DFT results

Task: estimate the rev-vdW-DF2 result for adsorbed atomic Co on Si-terminated CoSi2(111) precovered with 8.1 × 10¹⁴ O atoms/cm² (surface cell area 1.12 nm²) (remark: the surface itself rearranges; the layer rearranges into a lower form than its reference; the layer has a lower arrangement that the search missed; the search may have missed a lower arrangement of the layer; may include a further rebuilding of the surface).
Answer: d_min(Co–Si), adsorbate Co to surface Si 2.11 Å and d_min(Co_ads-Co_surf) 2.70 Å

Q: What does HSE06-D3(BJ) on r2SCAN+rVV10 geometries give for a parallel bilayer of BN midway between Ab Bc and Ab Ca stacking (under +4% biaxial strain, stacking listed bottom to top, anions in uppercase) (remark: not checked against measurements; sensitive to the layer spacing, which this method didn't relax)?
A: The energy relative to Ab Bc stacking is 4.16 meV per unit cell.

Task: estimate the r2SCAN on HSE06 geometries result for silicon incorporated on the nitrogen sublattice (Si_N) in aluminum nitride (charge 0, spin 1/2, about C1 symmetry, nucleus: Al with 3 N at 1.87 to 1.88 Å and 1 Si at 2.22 Å, 2.22 Å from the atom with the most spin).
Answer: ²⁷Al C_Q -2.65 MHz and spin-up minus spin-down electron count in the atom's Voronoi cell 0.010 electrons

Q: What does PBEsol give for Ti6 cluster adsorbed on clean TiN(100) (adsorbed without reacting with the surface) (remark: the same calculation in r2SCAN+rVV10 missed its lab check; a larger cell may hold a lower, longer shape; its magnetic state differs between methods)?
A: The energy of the heaped or upright form less the flat-lying form is 1.08 eV.

Q: What does CCSD(T)//PBE0-D3(BJ) give for the gas-phase reaction BH2(iPr) → BH3 + propene (remark: not checked against measurements)?
A: The reaction enthalpy at 298 K is 119.6 kJ/mol.

Q: What does transition-state theory on RPBE//r2SCAN+rVV10 give for the reaction AsH3(g) + Cl* → AsH2* + HCl(g) (exchange with a surface group; the two bonds swap partners) at a surface Si atom on Cl-terminated Si(110) (1.25 nm² supercell) (remark: not checked against measurements; includes the strain of a crowded layer)?
A: The lg(r/s⁻¹) per vacant site for reaction from the gas phase at 400 °C and 1 Torr is -29.9, the lg(r/s⁻¹) per vacant site for reaction from the gas phase at 600 °C and 1 Torr is -22.6, the lg(r/s⁻¹) per vacant site for reaction from the gas phase at 800 °C and 1 Torr is -18.0 and the lg(r/s⁻¹) per vacant site for reaction from the gas phase at 1000 °C and 1 Torr is -14.8.

Task: estimate the BEEF-vdW on rescaled rev-vdW-DF2 geometries result for Sb in place of one Si atom 2.5 Å below the Si-terminated tetragonal MoSi2(112) surface (remark: the same calculation in rev-vdW-DF2 missed its lab check on pure metals).
Answer: substitutional incorporation energy (Sb source: gaseous SbH3 minus 3/2 H2, Si sink: crystalline Si) 0.79 eV and segregation energy ΔE_seg referenced to a like site 4.4 Å beneath the surface (negative values favour this site) 0.28 eV

Task: estimate the rev-vdW-DF2 result for the reaction MoH2(EtCp)2(g) + 7 HCHO(g) → Mo(s) + 7 C2H2(g) + 7 CO(g) + 10 H2(g) (remark: this method missed its lab check, putting depositions too far uphill).
Answer: ΔE_el for the reaction 20.46 eV, reaction free energy ΔG(T = 200 °C, p_i = 1 bar for each gas) 7.20 eV, reaction free energy ΔG(T = 300 °C, p_i = 1 bar for each gas) 4.92 eV and reaction free energy ΔG(T = 400 °C, p_i = 1 bar for each gas) 2.62 eV

Task: estimate the optB88-vdW//rev-vdW-DF2 result for the elementary step CH3N(CH2)CH2C(CH3)(O)O* + * → CH3N(CH2)CH2* + CH3C(O)O* on Cu(111) (remark: not checked against measurements).
Answer: ΔE of reaction with adsorbates at infinite separation -0.39 eV

Task: estimate the vdW-DF2 result for HCl adsorbed on bare Au(111) (coverage 0.86 per nm², intact) (remark: the same calculation in r2SCAN+rVV10 missed its lab check; the real surface's reconstruction is left out).
Answer: energy of adsorption, negative when adsorption is favorable -0.18 eV

Q: What does DD-PBE0 on r2SCAN geometries give for an interstitial Rh atom in amorphous hydrogenated silicon nitride, a-SiN:H, containing 20 at.% H (q = +1, midgap Fermi level, mean over the most stable site in each supercell) (remark: not checked against measurements; the glass is a bond-switching model; the glass settled further in some cells)?
A: The solution energy (atomic Rh reference) is -3.05 eV.

Task: estimate the rev-vdW-DF2 with HSE06 band edges result for hafnium incorporated on the indium sublattice (Hf_In) in cubic ordered In0.75Al0.25As (space group No. 215) (chemically ordered alloy, elemental reservoirs (Δμ_i = 0 for all species)) (remark: not checked against measurements).
Answer: formation energy with the Fermi level at midgap -0.20 eV and stable charge state q at midgap E_F 1 e

Q: What does r2SCAN ΔSCF on r2SCAN+rVV10 geometries give for an O atom (in C3H6O2; bonded to C, and to Si of the surface) of reacted EtCOOH (turned into C4H9O2 (with CH3 from the slab, on Si)) on α-cristobalite SiO2(101) with 2.4 OSiMe3 and 2.4 OH per nm² (coverage 0.61 per nm²) (remark: its lab check passed, but had no case like this; one of several forms of this termination; other products may be lower)?
A: The O 1s core ionization energy (relative to the vacuum level of the surface with no adsorbate, calibrated using one experimental peak) is 536.37 eV, the O 1s CLS relative to the substrate component is -0.89 eV, the initial-state term of ΔE_B(O 1s) relative to the substrate line is -0.74 eV and the final-state component of the O 1s CLS (referenced to the substrate line) is -0.15 eV.

Task: estimate the HSE06 + one-dimensional multiphonon theory result for the tungsten interstitial (W_i) in gallium(III) nitride (total magnetic moment 0 μB for q = +4 and 1 μB for q = +3, metastable configuration at q = +3) (remark: the carrier changes its orbital on the way; the repulsion is overstated; such values missed their lab check badly, and real capture can be far faster).
Answer: direct multiphonon-emission cross section for valence-band hole capture at room temperature, q = +3 4.9e-23 cm², direct multiphonon-emission cross section for valence-band hole capture at 450 K, q = +3 6.1e-22 cm², nonradiative hole capture coefficient at room temperature, direct multiphonon emission, for a centre initially in charge state +3 4.9e-16 cm³/s and activation energy of the hole capture cross section near 300 K for charge state +3 0.17 eV

Task: estimate the rev-vdW-DF2 result for the cyclo-CCHCH(O)CHCHCH adsorption structure on Ir(211).
Answer: d_min(O–Ir), adsorbate O to surface Ir 1.96 Å, d_min(C–Ir), adsorbate C to surface Ir 2.11 Å, internal O-C bond length of the adsorbate 1.43 Å and maximum C-C bond length within the adsorbate 1.54 Å

Task: estimate the rev-vdW-DF2//r2SCAN+rVV10 result for the ligand transfer F* + Si(CH3)4 → CH3* + SiF(CH3)3, which hands CH3 to a top Ga atom (originally bonded to 3 F and 2 O) on F-terminated β-Ga2O3(010) (11.6 F/nm²) (1.37 nm² surface cell) (remark: not checked against measurements; the surface is metastable, as it has a lower form).
Answer: reactant adsorption energy before reaction (negative means binding) -0.59 eV, reaction energy before product desorption, relative to the separated reactants -1.36 eV and reaction energy with the surface in its lowest-energy configuration found, separated reactants to separated products -0.83 eV

Task: estimate the r2SCAN+rVV10 result for a freestanding anatase-phase (I41/amd) TiO2 nanosheet with (001) faces and 6 cation layers (2×2 in-plane cell, uptake of 3 HCl per face per 57 Å²) (remark: not checked against measurements; sensitive to the arrangement of H).
Answer: effective coordination number (ECoN) of cation layer 1 from the higher-vacuum-level surface 5.2, effective coordination number (ECoN) of cation layer 2 from the higher-vacuum-level surface 5.9, effective coordination number (ECoN) of cation layer 3 from the higher-vacuum-level surface 6.0, effective coordination number (ECoN) of cation layer 4 from the higher-vacuum-level surface 6.0, effective coordination number (ECoN) of cation layer 5 from the higher-vacuum-level surface 5.9 and effective coordination number (ECoN) of cation layer 6 from the higher-vacuum-level surface 5.2

Task: estimate the optB88-vdW//PBE0-D3(BJ) result for the gas-phase reaction SiH3N(CH3)2 → HN(CH3)2 + SiH2 (remark: the same calculation in ωB97M-V missed its lab check on main-group barriers; the saddle lies below the separated products).
Answer: enthalpy barrier at 298 K for one step 247.3 kJ/mol

Task: estimate the PBE0-D3(BJ) on r2SCAN+rVV10 geometries result for the reaction Ti-O + H2O → Ti-OH + H-O of one molecule with one Ti-O bond in SrTiO3 glass (for cleavage of an individual 1.76 Å Ti–O bond chosen for a low-lying transition state, target Ti bearing 5 O, departing O shared by 1 Ti and 2 Sr at 96° and 141° to that bond) (remark: not checked against measurements; a learned potential made the glass; other bonds change too; the search is unsure in glasses with a metal).
Answer: pre-reactive complex energy relative to the separated reactants (free molecule and empty glass) -0.55 eV

Q: What does r2SCAN+rVV10 give for WF6 on clean Si0.5Ge0.5(100)-p(2×2) with buckled dimers (0.82 intact molecules per nm²) (remark: the gap nearly closes, so it's sensitive to the cell and method; one random arrangement of the alloy; at best metastable, as a reacted form is lower in r2SCAN+rVV10)?
A: The E_def,surf is 0.72 eV, the adsorbate deformation energy is 1.58 eV, the adsorbate-surface interaction energy relative to the deformed fragments is -3.33 eV and the non-local dispersion part of the adsorption energy is -0.28 eV.

Q: What does optB88-vdW on rev-vdW-DF2 geometries give for an ordered monolayer of the alcohol C4H10O (R-OH → RO* + H*, R = butyl, H* on a surface anion) on pristine (001) facet of monoclinic-phase HfO2 (3.79 molecules/nm², 1 per cell) (remark: this kind of calculation missed its lab check; such changes were mostly too negative)?
A: The work function shift relative to the uncoated surface, from the vacuum potential step in the absence of band bending is -1.48 eV.

Q: What does r2SCAN-D4//ωB97X-D3(BJ) give for the reaction TeHI(g) → TeH(g) + I(g) (remark: not checked against measurements)?
A: The bond dissociation energy at 0 K is 1.58 eV.

Task: estimate the LAK + Boltzmann transport with a constant mean free path result for tetragonal Ir2CaGe2 (space group No. 139) (cell and coordinates from the r²SCAN meta-GGA) (remark: the same calculation in r2SCAN missed its lab check).
Answer: single-band carrier concentration at 295 K from the absolute value of the mean R_H 11.7 ×10²² cm⁻³ and Hall-effect mobility at 295 K per nm of carrier mean free path 0.280 cm²/Vs

Task: estimate the r2SCAN result for an In atom (with a share of the trapped electrons; neighbours O at 2.21, 2.21, 2.24 and 2.29 Å; nearest metal In at 3.14 Å; 1.76 Å from the defect) at an O vacancy (charge 0; the missing O was bonded to 3 In; nearest metals In at 1.8 Å, In at 1.9 Å, In at 2.3 Å, Ga at 3.2 Å and Zn at 3.6 Å) in a-InGaZnO4 at a low density of 4.75 g/cm³ (remark: not checked against measurements; a learned potential made the glass; with the core hole its sign may differ).
Answer: In 1s binding energy shift without final-state effects, relative to the In average in the defect-free film 0.59 eV and ΔE_B(In 1s, initial state) with respect to the same site in the defect-free cell 0.43 eV

Q: What does HSE06 give for an O vacancy in amorphous In-Ga-Zn oxide (In:Ga:Zn = 1:1:2) (162-atom sample no. 5, Fermi level at the conduction band minimum, against ½O2) (remark: a learned potential made the glass; not checked against measurements)?
A: The E_form,min + E_mig (long-range), charge +2 is 4.11 eV.

Task: estimate the transition-state theory on r2SCAN+rVV10 result for the reaction [C4H10O3P]* + Ru(tmm)(CO)3 → [C4H10O3P]Ru(tmm)(CO)2* + CO (Ru(tmm)(CO)3 = tricarbonyl(trimethylenemethane)ruthenium) at a full inhibitor layer of butylphosphonic acid (bound by BuPO3H2 + OH* → PC4H10O3* + H2O; 1.4 per nm²) on a-WO3 with 4.1 OH/nm² (W native oxide model) (1.46 nm² supercell, gas pressure 10 Pa) (remark: not checked against measurements; a structure isn't fully relaxed; from a constrained structure, not a true saddle; its electronic state is in doubt; may be too low, as electrons probably enter the slab's coarsely sampled conduction band; one patch of a glass that a learned potential made; with estimated vibrations).
Answer: log10 of the site-normalised net rate (s⁻¹) at 150 °C, parallel reactions not considered -18.3, log10 of the site-normalised net rate (s⁻¹) at 250 °C, parallel reactions not considered -15.0 and log10 of the site-normalised net rate (s⁻¹) at 350 °C, parallel reactions not considered -12.7

Task: estimate the RPBE on rescaled r2SCAN geometries result for an unsupported 0.67-nm-thick nanosheet with (111) faces, made of cubic tantalum metal (space group No. 229) (7-atomic-layer-thick film) (remark: functionals differ widely on its moments).
Answer: maximum atomic magnetic moment 0.00 μB

Task: estimate the HSE06 result for an In atom (bonded to 5 O at 2.08 to 2.18 Å; 2.6 Å from the defect's centre; 4.5 Å into the amorphous InGaZnO4 from the interface) at an O vacancy (charge 0; 5.2 Å into the amorphous InGaZnO4 from the interface) in a stack of all-amorphous HfO2-on-InGaZnO4 stack (remark: one small model of the interface).
Answer: q_IAO(In) in the ground state 1.15 e

Q: What does r2SCAN+rVV10 give for the reaction N-H* + Ta(NMe2)5 → N-Ta(NMe2)4* + HNMe2 (first ligand exchange) on β-Si3N4(0001) with 6.0 NH2 and 6.0 NH per nm² (1.50 nm² cell) (remark: not checked against measurements)?
A: The reactant adsorption energy (negative if bound) is -0.73 eV, the reaction energy from separated reactants to separated products is -0.21 eV and the reaction energy ΔE, separated reactants → adsorbed products (before desorption) is 0.33 eV.

Task: estimate the RPBE on r2SCAN+rVV10 geometries result for one Cu atom on a free-standing octahedral (1T) HfS2 monolayer missing one S atom from its upper face (remark: the same calculation in r2SCAN+rVV10 missed its lab check).
Answer: binding energy at the most stable site, relative to the free atom (positive = bound) 2.73 eV, E_TS (through-sheet penetration, free atom = 0) -0.85 eV, lowest-energy-site energy with respect to an adatom on the pristine monolayer -0.77 eV and transition-state energy for passing through the sheet, relative to an adatom on the pristine sheet 1.12 eV

Task: estimate the PBE0-D3(BJ)/SMD//B3LYP-D4 result for the wet-etch step in which aqueous HF and H3O⁺ together break the Si-N bond of SiH3-NHSiH3 (a cluster representing high-hydrogen-content nitride or polysilazane) (3 extra explicit H2O, [preassociated etchant] = 1 M, associative mechanism) (remark: this method missed its lab check).
Answer: Gibbs free energy of the reactant complex relative to the separated reactants at 25 °C 16.3 kJ/mol, activation free energy ΔG‡ from the isolated reactants to TS1 at 25 °C (H transfer with formation of the Si-F bond) 31.9 kJ/mol, Gibbs free energy of the intermediate (adduct) relative to the separated reactants at 25 °C -24.1 kJ/mol, ΔG of TS2 vs. separated reactants (Si–N cleavage, 25 °C) -4.5 kJ/mol and ΔG_PC relative to isolated reactants (T = 25 °C) -42.6 kJ/mol

Q: What does PBE0-D3(BJ) give for the gas-phase reaction Ti(nPr)Cl3 → TiHCl3 + propene (remark: not checked against measurements)?
A: The reaction enthalpy at 298 K is 151.0 kJ/mol and the reaction entropy at a temperature of 298 K and a pressure of 1 bar is 163 J/(mol K).